Simulation summary

A neutral Ir vacancy in tetragonal Zr2IrNi3Si4 (space group P-4m2) (40-atom supercell, referenced to the pure elements) was studied in SevenNet-0 (machine-learned potential), where its energy of formation equals 1.73 eV.
Within DFT (r2SCAN), a neutral Al-on-As antisite in Al3AsSb2 (space group P63mc) (48-atom cell, from the pure elements) is found to have an energy of formation of 3.32 eV.
A neutral Mg vacancy in Mg2Ga9Al (space group P4/mmm) (24-atom cell, from the pure elements) was studied in SCAN+rVV10 (remark: doubtful: it includes the strain energy of another functional's geometry), where its energy of formation equals 0.79 eV.
A neutral Cu vacancy (4-fold site) in rhombohedral Cu4GaP10 (space group R3m) (30-atom supercell, referenced to the pure elements) was studied in DFT-LDA (remark: doubtful: it includes the strain energy of another functional's geometry), where its energy of formation equals 2.10 eV.
A neutral In antisite on the Al site (site 2 of 2) in tetragonal ordered In0.4Al0.6P (space group I-4m2) (30-atom supercell, referenced to the pure elements) was studied in mBEEF, where its energy of formation equals 0.91 eV.
Within MS0, a neutral Mg antisite on the Ca site in cubic CaMg2La (space group Fm-3m) (32-atom supercell, referenced to the pure elements) (remark: doubtful: it includes the strain energy of another functional's geometry) is found to have an energy of formation of 0.21 eV.
Within hybrid DFT (HSE06), a neutral Cu interstitial defect in cubic AgF3 (space group Im-3) (32-atom cell, F-rich growth conditions) (remark: doubtful: it includes the strain energy of another functional's geometry) is found to have an energy of formation of -6.04 eV.
A neutral Ne interstitial defect in monoclinic Ag2GaAl6 (space group C2/m) (27-atom supercell, referenced to the pure elements) was studied in hybrid DFT (HSE06) (remark: doubtful: it includes the strain energy of another functional's geometry), where its energy of formation equals 3.83 eV.
Within DFT (r2SCAN), a neutral Pt vacancy in trigonal Mg3Pt2PdGa3 (space group P31m) (27-atom supercell, referenced to the pure elements) is found to have an energy of formation of 2.19 eV.
Within r2SCAN+rVV10, a neutral C vacancy in tetragonal Ti2VCN2 (space group I4/mmm) (30-atom supercell, referenced to the pure elements) is found to have an energy of formation of 0.40 eV.
Within hybrid DFT (HSE06), a neutral C interstitial defect in tetragonal YZr2Ga9 (space group P4/mmm) (24-atom supercell, referenced to the pure elements) (remark: doubtful: it includes the strain energy of another functional's geometry) is found to have an energy of formation of 2.04 eV.
Within DFT (r2SCAN), a neutral B interstitial defect in cubic NiSb2 (space group Pa-3) (24-atom cell, Ni-rich growth conditions) is found to have an energy of formation of 1.80 eV.
Within MS2, a neutral As antisite on the In site (next to 2 As and 2 P) in triclinic In2Ga4P3As3 (space group P1) (24-atom supercell, referenced to the pure elements) (remark: doubtful: it includes the strain energy of another functional's geometry) is found to have an energy of formation of 1.72 eV.
A neutral O vacancy (next to 1 Ge) in La2GeMoO8 (space group I-4) (24-atom cell, from the pure elements) was studied in DFT (PBEsol), where its energy of formation equals 3.90 eV.
A neutral Pd antisite on the Sn site in cubic PdSn2 (space group Fm-3m) (24-atom cell, Sn-rich growth conditions) was studied in PET-OMat-S (machine-learned potential), where its energy of formation equals 0.82 eV.
Within r2SCAN+D3(BJ), a neutral N vacancy (site 1 of 3) in orthorhombic YWN3 (space group Pmc21) (30-atom supercell, referenced to the pure elements) (remark: doubtful: it includes the strain energy of another functional's geometry) is found to have an energy of formation of 2.97 eV.
A neutral In vacancy in InGaAl4Sb6 (space group Pm) (48-atom cell, from the pure elements) was studied in PET-OMat-S+D3(BJ) (machine-learned potential), where its energy of formation equals 1.75 eV.
A neutral Te vacancy (site 4 of 4) in trigonal Cd3STe2 (space group P3m1) (48-atom supercell, referenced to the pure elements) was studied in DFT-LDA (remark: doubtful: it includes the strain energy of another functional's geometry), where its energy of formation equals 3.14 eV.
A neutral Cu vacancy in tetragonal PdCuIn4 (space group I422) (24-atom supercell, referenced to the pure elements) was studied in AM05 (remark: doubtful: it includes the strain energy of another functional's geometry), where its energy of formation equals 0.55 eV.
Within hybrid DFT (HSE06), a neutral Sc antisite on the Al site (site 1 of 2) in orthorhombic Sc2InAl2N5 (space group Imm2) (50-atom supercell, referenced to the pure elements) is found to have an energy of formation of -1.54 eV.
Within DFT (r2SCAN), a neutral H interstitial defect in orthorhombic Ga2Al3As4Sb (space group Imm2) (30-atom supercell, referenced to the pure elements) is found to have an energy of formation of 2.00 eV.
A neutral Hf vacancy (next to 4 Hf and 12 Zn) in trigonal ScHf3Zn8 (space group P3m1) (36-atom supercell, referenced to the pure elements) was studied in rev-vdW-DF2 (remark: doubtful: it includes the strain energy of another functional's geometry), where its energy of formation equals 1.92 eV.
Within MACE-MPA-0 (machine-learned potential), a neutral As vacancy (next to 3 Ni) in hexagonal Sr2NiCuAs2 (space group P-6m2) (24-atom supercell, referenced to the pure elements) is found to have an energy of formation of 3.28 eV.
A neutral Al vacancy in tetragonal La2FeAlO6 (space group I4/m) (40-atom supercell, referenced to the pure elements) was studied in OFR2 (remark: not the ground state; doubtful: it includes the strain energy of another functional's geometry), where its energy of formation equals 6.27 eV.
A neutral native Ga interstitial in tetragonal Ca2Ga7Ge (space group P-4m2) (30-atom supercell, referenced to the pure elements) was studied in r2SCAN+D3(BJ) (remark: doubtful: it includes the strain energy of another functional's geometry), where its energy of formation equals 2.10 eV.
Within DFT (PBEsol), a neutral Al antisite on the As site (site 3 of 6) in rhombohedral In4Al3PAs6 (space group R3m) (42-atom supercell, referenced to the pure elements) (remark: doubtful: it relaxed to a cell whose proportions differ from the given one's by over 8%) is found to have an energy of formation of 2.59 eV.
Within DFT (PBEsol), a neutral F vacancy in trigonal Mn2SnF6 (space group P-31m) (27-atom supercell, referenced to the pure elements) is found to have an energy of formation of 4.88 eV.
A neutral O vacancy (site 4 of 6) in WTi3O8 (space group Pmm2) (24-atom cell, from the pure elements) was studied in hybrid DFT (HSE06) (remark: doubtful: it includes the strain energy of another functional's geometry), where its energy of formation equals 4.87 eV.
A neutral Rh antisite on the Pt site in tetragonal FeRh2Pt (space group P4/mmm) (32-atom supercell, referenced to the pure elements) was studied in r2SCAN+rVV10, where its energy of formation equals 0.43 eV.
Within DFT (PBEsol), a neutral Y vacancy (next to 2 Sn and 4 Te) in Y5SnTe4 (space group I4/m) (30-atom cell, from the pure elements) is found to have an energy of formation of 1.92 eV.
A neutral Al antisite on the Sc site (next to 4 Ag and 4 Al) in orthorhombic Sc4AgAl3 (space group Pmmm) (32-atom supercell, referenced to the pure elements) was studied in r2SCAN+SOC (remark: doubtful: it includes the strain energy of another functional's geometry), where its energy of formation equals 0.67 eV.
A neutral Te vacancy (site 3 of 8) in HfZr2PtTe8 (space group P3m1) (36-atom cell, from the pure elements) was studied in r2SCAN+D3(BJ)+SOC (remark: doubtful: it includes the strain energy of another functional's geometry), where its energy of formation equals 3.00 eV.